First-principles data

When a •N≡Al2Ga dangling bond with an added F, near the interface of Si3N4 on polar-face Al0.25Ga0.75N (N-face Al0.25Ga0.75N(000-1)/Si3N4, interface no. 2, 1.0 Å on the Al0.25Ga0.75N side) is calculated with r²SCAN (remark: one site in one model; the site was built around H, so may be tight; a lower structure may be missing; the passivant doesn't stay bonded at the defect; the defect moves or rebonds away from this site; its depth differs with its charge; not checked against measurements), the passivation energy referenced to molecular F2 (negative = exothermic, EF at mid-gap of Al0.25Ga0.75N) is -2.33 eV and the passivation reaction energy (negative if exothermic) from HF, releasing 1/2 H2, Fermi level at mid-gap of Al0.25Ga0.75N is 0.48 eV.

When a Ge dangling bond (backed by three Ge) with added F near the interface of GeO2 on Ge(001) (model 2) (at a depth of 0.0 Å in the Ge from interface 2) is calculated with HISS (remark: one site in one model; the site was built around H, so may be tight; a lower structure may be missing; not checked against measurements), the ΔE_rxn for passivation (ref. molecular F2, EF at Ge midgap, neg. = exothermic) is -3.55 eV and the reaction energy for passivation by HF with release of 1/2 H2 (EF at Ge mid-gap, negative = exothermic) is -0.51 eV.

When an O vacancy with added F near the Al2O3/In-terminated InP(001) interface (0.1 Å into the amorphous Al2O3 from interface 1, the upper cation-terminated (001) face of InP against Al2O3) is calculated with r²SCAN (remark: one site in one model; includes a wider rearrangement of the stack; not checked against measurements), the passivation energy referenced to molecular F2 (negative = exothermic, EF at mid-gap of InP) is -5.76 eV and the passivation reaction energy (negative if exothermic) from HF, releasing 1/2 H2, Fermi level at mid-gap of InP is -2.94 eV.

We ran r²SCAN on V_O+F near the SiO2-on-Si(001) interface (model 3) (1.8 Å into the a-SiO2 from interface 1) (remark: one site in one model; not checked against measurements) and found that its ΔE_rxn for passivation (ref. molecular F2, EF at Si midgap, neg. = exothermic) is -3.85 eV and its reaction energy for passivation by HF with release of 1/2 H2 (EF at Si mid-gap, negative = exothermic) is -1.04 eV.

We ran HSE06 on an N vacancy with added F near the interface of Si3N4 on the polar faces of GaN (1.4 Å into the GaN from interface 1, the Ga face, (0001), of GaN against Si3N4) (remark: one site in one model; not checked against measurements) and found that its passivation energy referenced to molecular F2 (negative = exothermic, EF at mid-gap of GaN) is -4.15 eV and its passivation reaction energy (negative if exothermic) from HF, releasing 1/2 H2, Fermi level at mid-gap of GaN is -1.25 eV.

When defect complex of C_O and F near the interface of amorphous HfO2 on amorphous InGaZnO4 (0.9 Å into the a-InGaZnO4 from interface 1) is calculated with r²SCAN (remark: one site in one model; includes a wider rearrangement of the stack; its depth differs with its charge; an unsure charge correction; not checked against measurements), the reaction energy for defect passivation using F2 molecules as source or sink of atoms, Fermi level at the middle of the amorphous InGaZnO4 band gap (exothermic negative) is -4.44 eV and the passivation reaction energy with HF as source and 1/2 H2 as by-product, EF at mid-gap of amorphous InGaZnO4 (negative if exothermic) is -1.62 eV.

When the F-decorated O vacancy close to the interface of Si4O5N2 on Si(001) (at a depth of 0.6 Å in the Si from interface 2) is calculated with r²SCAN (remark: one site in one model; a nearby site is lower; a lower state of another sort isn't counted; not checked against measurements), the ΔE_rxn for passivation (ref. molecular F2, EF at Si midgap, neg. = exothermic) is -3.64 eV and the reaction energy for passivation by HF with release of 1/2 H2 (EF at Si mid-gap, negative = exothermic) is -0.83 eV.

We ran HISS on a regular Si-Si bond with added 2 F near the interface of SiO2 on relaxed Si0.25Ge0.75(001) (0.7 Å into the Si0.25Ge0.75 from interface 2) (remark: one site in one model; not checked against measurements) and found that its passivation energy referenced to molecular F2 (negative = exothermic, EF at mid-gap of Si0.25Ge0.75) is -8.18 eV and its passivation reaction energy (negative if exothermic) from 2 HF, releasing H2 (Fermi level at mid-gap of Si0.25Ge0.75) is -2.10 eV.

When an O vacancy with added F near the Al2O3/As-terminated In0.5Ga0.5As(001) interface (depth 5.2 Å into a-Al2O3 above interface 1, the upper In0.5Ga0.5As(001) face with As termination) is calculated with HSE06 (remark: one site in one model; a lower structure may be missing; not checked against measurements), the passivation energy referenced to molecular F2 (negative = exothermic, EF at mid-gap of In0.5Ga0.5As) is -5.23 eV and the passivation reaction energy (negative if exothermic) from HF, releasing 1/2 H2, Fermi level at mid-gap of In0.5Ga0.5As is -2.32 eV.

When an N vacancy with added 2 F near the interface of HfO2 on GaN(0001) (1.5 Å into the GaN from interface 1, the Ga face, (0001), of GaN against HfO2) is calculated with r²SCAN (remark: one site in one model; the defect moves or rebonds away from this site; includes a wider rearrangement of the stack; not checked against measurements), the passivation energy referenced to molecular F2 (negative = exothermic, EF at mid-gap of GaN) is -7.27 eV and the passivation reaction energy (negative if exothermic) from 2 HF, releasing H2 (Fermi level at mid-gap of GaN) is -1.64 eV.

We ran HISS on a near-interface Si2O≡Si• center with added F in HfSiO4/Si(001) (distance from interface 1 0.7 Å, within Si, upper (001) face adjoining HfSiO4) (remark: one site in one model; the site was built around H, so may be tight; a lower structure may be missing; not checked against measurements) and found that its ΔE_rxn for passivation (ref. molecular F2, EF at Si midgap, neg. = exothermic) is -5.51 eV and its reaction energy for passivation by HF with release of 1/2 H2 (EF at Si mid-gap, negative = exothermic) is -2.47 eV.